Calculated properties

RPBE against the same mixture relaxed again predicts that Ce$_{2}$N$_{10}$NaTh$_{2}$Y$_{5}$ (P3m1) (compare: mixture) has an E$_{RPBE}$(compound) − E$_{RPBE}$(competing-phase mixture) of 61 meV/atom.
r2SCAN predicts that the (201) surface of Hf3ZrO (Cm) has a γ$_{surf}$ of 2.04 J m⁻².
r²SCAN+U predicts that Cr$_{2}$KO$_{4}$ (P2$_{1}$/m) (remark: the magnetic order is undecided) has a total magnetic moment per atom of 0.71 μB/atom.
HSE06 gives B$_{2}$N$_{4}$Zn$_{3}$ (R-3m) a total magnetic moment per atom of 0.00 μB/atom.